Formula; Symmetry; System; Functional; Result
AgBiPCl; Pmn21; -; r2SCAN+rVV10; calculated E_g^dir 0.777 eV
SrTi3O6; P4/mmm; -; PBEsol; magnetization M 0.18 μB per atom
SnSi3; P-4m2; +1% biaxial strain in the (110) plane; GFN1-xTB (tight binding); wavenumber of the lowest-lying optical phonon at the Brillouin zone centre (negative if imaginary) 77.05 cm^-1
ZrWSi2; Pmmm; -; PBE; enthalpy of formation -0.14 eV atom⁻¹
SnSiO4; Cmmm; -; HSE03; calculated E_g^dir 3.312 eV
GeSi3O8; Immm; -1.5% uniaxial strain along [010]; PET-OMat-S (machine-learned potential); "strain energy per atom 2.850 meV per atom; stress along the uniaxial loading direction (positive for tension) -7.412 GPa"
InGa2As2Sb; I-4m2; -; PBEsol; wavenumber of the lowest-lying optical phonon at the Brillouin zone centre (negative if imaginary) 53.67 cm^-1
ScGa2AlN4; P-42m; -; LDA; hole conductivity effective mass (directional harmonic mean) 1.585 mₑ